First-principles data

RPBE on r2SCAN+rVV10 geometries predicts that a ferroelectric Pca2_1 ZrO<sub>2</sub>(001) film sandwiched between W(110) electrodes under short-circuit conditions (8 cation planes thick, bcc W strained to fit the film, abrupt single-domain model, polarization counted from cubic fluorite, with 1/2 O added for each outermost cation at its top interface, at the bottom electrode) (remark: the same calculation in r2SCAN+rVV10 missed its lab check; includes any change in the interface's bonding) has an n-type Schottky barrier for P away from the electrode relative to P toward it of -0.36 eV.